DFT results

According to r2SCAN with HSE06 band edges, silicon substituting for barium in tetragonal TiBaO<sub>3</sub> (with the pure elements as reservoirs) (remark: the perfect host is probably unstable at 0 K; not checked against measurements) has an E<sub>form</sub> (E<sub>F</sub> at midgap) of 2.10 eV and a most stable charge state with the Fermi level at midgap of 2 e.

At the rev-vdW-DF2 with HSE06 band edges level, a sodium interstitial in B-Ta<sub>2</sub>O<sub>5</sub> (with the pure elements as reservoirs) (remark: a lower state may be missing; not checked against measurements) shows an E<sub>form</sub> (E<sub>F</sub> at midgap) of -1.70 eV and a most stable charge state with the Fermi level at midgap of 1 e.

At the DFT-HSE06 level, Ni on B's site in h-BN in P63/mmc (with the pure elements as reservoirs) (remark: a hybrid suits this metal reservoir poorly; not checked against measurements) shows an E<sub>form</sub> (E<sub>F</sub> at midgap) of 6.33 eV, a most stable charge state with the Fermi level at midgap of -1 e, a formation energy E<sub>f</sub> of the defect with charge +1 for a Fermi level at the top of the valence band of 6.03 eV, a formation energy E<sub>f</sub> of the defect with charge 0 for a Fermi level at the top of the valence band of 6.60 eV, a formation energy E<sub>f</sub> of the defect with charge -1 for a Fermi level at the top of the valence band of 9.09 eV and a formation energy E<sub>f</sub> of the defect with charge -2 for a Fermi level at the top of the valence band of 14.55 eV.

According to rev-vdW-DF2 with HSE06 band edges, an argon interstitial in 2H-WSe<sub>2</sub> (with the pure elements as reservoirs) (remark: a lower state may be missing; not converged with the cell's size; not checked against measurements) has an E<sub>form</sub> (E<sub>F</sub> at midgap) of 3.48 eV and a most stable charge state with the Fermi level at midgap of 0.00 e.

According to rev-vdW-DF2 with HSE06 band edges, tantalum substituting for cadmium in hawleyite (CdS) (with the pure elements as reservoirs) (remark: an unsure finite-size correction; not checked against measurements) has an E<sub>form</sub> (E<sub>F</sub> at midgap) of 0.40 eV and a most stable charge state with the Fermi level at midgap of 3 e.

At the r2SCAN with HSE06 band edges level, phosphorus substituting for arsenic in cubic BAs in F-43m (with the pure elements as reservoirs) (remark: not checked against measurements) shows an E<sub>form</sub> (E<sub>F</sub> at midgap) of -0.67 eV and a most stable charge state with the Fermi level at midgap of 0.00 e.

According to r2SCAN with HSE06 band edges, Si on O's site in anatase TiO2 in I41/amd (with the pure elements as reservoirs) (remark: an unsure finite-size correction; not checked against measurements) has an E<sub>form</sub> (E<sub>F</sub> at midgap) of -5.23 eV and a most stable charge state with the Fermi level at midgap of 6 e.

At the r2SCAN with HSE06 band edges level, Zr on Al's site in Al7BN8 in Cm (an ordered alloy, on the 4b site with 4 N neighbours at a mean 1.90 Å, with the pure elements as reservoirs) (remark: not checked against measurements) shows an E<sub>form</sub> (E<sub>F</sub> at midgap) of 0.77 eV and a most stable charge state with the Fermi level at midgap of 1 e.

According to r2SCAN+rVV10 with HSE06 band edges, a ruthenium interstitial in zinc-blende ZnTe (in the growth that favours it most, with chemical potentials relative to the elements of 0 eV for Ru) (remark: a lower state may be missing; not checked against measurements) has an E<sub>form</sub> (E<sub>F</sub> at midgap) of 2.93 eV.

According to DFT-HSE06, a substitutional gold impurity in diamond (C) (with the pure elements as reservoirs) (remark: not checked against measurements) has an E<sub>form</sub> (E<sub>F</sub> at midgap) of 15.55 eV, a most stable charge state with the Fermi level at midgap of 0.00 e, a formation energy E<sub>f</sub> of the defect with charge +2 for a Fermi level at the top of the valence band of 13.29 eV, a formation energy E<sub>f</sub> of the defect with charge +1 for a Fermi level at the top of the valence band of 13.88 eV, a formation energy E<sub>f</sub> of the defect with charge 0 for a Fermi level at the top of the valence band of 15.55 eV and a formation energy E<sub>f</sub> of the defect with charge -1 for a Fermi level at the top of the valence band of 19.04 eV.

According to DFT-HSE06, a molybdenum interstitial in 4H-SiC (with the pure elements as reservoirs) (remark: a lower state may be missing; a hybrid suits this metal reservoir poorly; not checked against measurements) has an E<sub>form</sub> (E<sub>F</sub> at midgap) of 7.97 eV, a most stable charge state with the Fermi level at midgap of 1 e, a formation energy E<sub>f</sub> of the defect with charge +3 for a Fermi level at the top of the valence band of 5.21 eV, a formation energy E<sub>f</sub> of the defect with charge +2 for a Fermi level at the top of the valence band of 5.53 eV, a formation energy E<sub>f</sub> of the defect with charge +1 for a Fermi level at the top of the valence band of 6.40 eV and a formation energy E<sub>f</sub> of the defect with charge 0 for a Fermi level at the top of the valence band of 8.29 eV.

According to DFT-HSE06, bismuth substituting for zirconium in monoclinic ZrO<sub>2</sub> in P2<sub>1</sub>/c (with the pure elements as reservoirs) (remark: a hybrid suits this metal reservoir poorly; not checked against measurements) has an E<sub>form</sub> (E<sub>F</sub> at midgap) of 8.36 eV, a most stable charge state with the Fermi level at midgap of -1 e, a formation energy E<sub>f</sub> of the defect with charge +1 for a Fermi level at the top of the valence band of 7.00 eV and a formation energy E<sub>f</sub> of the defect with charge -1 for a Fermi level at the top of the valence band of 10.99 eV.